First-principles data

Formula, Space group, Case, Method, Remark, Result, experiment
MgAl2Ta2WN6, "Cmcm, #63", -, DFT (r2SCAN), -, mean atomic volume 9 A^3/atom, -
W4Mo5Se6S36, "P3, #143", "(0001) slab, against: water", "HSE06, as a correction to r2SCAN+rVV10", about 0.4 eV more on a face of like energy, HSE06-calculated ionization energy (IE) 5.77 eV; electron affinity (EA) from the HSE06 hybrid functional 3.47 eV, -
Zn2GeO4, "I-42d, #122", -, HSEsol, -, computed electronic band gap 3.9 eV, "Zn2GeO4 (willemite, R-3): band gap = 4.6 eV"
Mg12Sb3AsN4, "P4/mmm, #123", -, r2SCAN+rVV10, -, mean atomic volume 16 A^3/atom, -
Ta8SbSe, "Pmm2, #25", -, DFT (r2SCAN), -, mean atomic volume 19 A^3/atom, -
Ni11V8O32, "P-1, #2", -, r2SCAN+U, -, shear modulus of elasticity 61 GPa; tensile modulus 158 GPa, -
Y23CuAl8O48, P1, -, DFT (r2SCAN), -, compression modulus 147 GPa, -
TaNi2Pd, "I4/mmm, #139", -, DFT (r2SCAN), -, theoretical density 12.80 g cm⁻³; energy relative to competing phases 65 meV per atom; E_coh 5.66 eV per atom; DOS at EF 0.35 per eV per atom, -
Li2Nb3Ga7O2, "P2/c, #13", spin polarisation off, DFT (r2SCAN), -, mean atomic volume 14 A^3/atom, -
SrPtO3, "Pnma, #62", -, DFT (r2SCAN), -, compression modulus 127 GPa, -
HfGe, "Pnma, #62", "(210) slab, slab: large", the study of adsorption in BEEF-vdW (on RPBE's structures), -, BEEF-vdW ensemble uncertainty in the O adsorption energy 0.27 eV, -
NiCu4Ge, "P4/nmm, #129", (100) slab, DFT (r2SCAN), -, surface energy per unit area 1.6 J m⁻², -